Computed values

Within strained cells' levels (r²SCAN, without spin-orbit coupling), BaMgCdAs2 (P3m1, no. 156) (temperature: 300, bands: hse06, carriers: electrons, doping: 19) is found to have a conduction-band deformation potential of 3.0 eV.

Th2(CN2)N2 (P63/mmc, no. 194) was studied in r²SCAN, of the electrons alone, at long wavelengths, where its refraction index equals 2.360 and its birefringence δ equals 0.245.

SrAu2 (Imma) was studied in r2SCAN, where its hyperbolic bandwidth equals 0.00 eV, its CIELAB chroma C*_ab equals 7, its lightness in CIE L*a*b* colour space equals 75, its a* equals -7, its b* equals 1 and its lowest principal plasma energy equals 3.92 eV.

Within r2SCAN, NaCdF3 (Cmcm, no. 63) is found to have an electronic part of the relative permittivity (ε_el) of 2.24, a lowest Γ-point optical vibrational wavenumber of 29 cm⁻¹ and a highest Γ-point phonon frequency including LO–TO splitting of 453 cm⁻¹.

Within r²SCAN+rVV10, YSnAs2 (R-3m) is found to have a magnetic moment of 0.0 μB per atom.

La3Th (Pm-3m) was studied in PBEsol, where its mean linear thermal expansion coefficient at 300 K (full QHA, PBEsol) equals 9.2 10⁻⁶/K and its proportion of the expansion from γ > 0 modes offset by γ < 0 modes at 300 K in PBEsol equals 5 %.

Within r²SCAN+rVV10, Mn3SeS2 (I4/mmm) is found to have a ΔE_f of -1.0 eV/atom.

WMo2Te6 (Cm, no. 8) was studied in derived from a calculation of effective masses (r²SCAN on HSE06+D3's structure, without spin-orbit coupling), where its average in-plane hole effective mass (r2SCAN) equals 1.18 m_e.